compound  space group  system  theory  remark  result  measured
Cd3HgTe4  No. 156  -  r2SCAN meta-GGA  -  lowest Γ-point phonon frequency excluding acoustic modes (imaginary reported as negative) 19.78 cm^-1  -
Sr2ZrTiO6  No. 38  -  DFT (PBEsol)  -  computed band gap Eg 2.76 eV  -
ScInN2  R-3m  +1% biaxial strain in the (0001) plane  DFT (PBE)  -  strain energy 2.873 meV/atom; mean in-plane stress σ∥ (positive = tensile) 3.981 GPa  -
tetrataenite (NiFe)  -  -  PET-OMat-S (machine-learned potential)  without LO-TO splitting  maximum zone-center phonon frequency (no LO-TO splitting) 284 cm^-1  -
VPt2Te6  No. 12  -  HSE06 hybrid DFT  -  computed band gap Eg 0.00 eV  -
Ga4SbAs3  No. 215  same cell size and shape as In4SbAs3  MS2  -  computed band gap Eg 0.00 eV  GaAs0.75Sb0.25 (alloy, F-43m): band gap 1.08 eV (film, 300 K, photoemission)
Cd6Se5Te  No. 146  +1% uniaxial deformation along [0001]  DFT (PBEsol)  -  orientationally averaged effective hole mass (harmonic average) 0.152 m_e; strain energy 0.501 meV/atom; uniaxial stress σ (positive in tension) 0.603 GPa  -
Nb2O5  I4/mmm  -  DFT (PBEsol)  doubtful: it includes the strain energy of another functional's geometry  formation energy from the elements -2.59 eV/atom  Nb2O5 (phase not stated): formation enthalpy -455.2 kcal/mol (298 K, combustion calorimetry)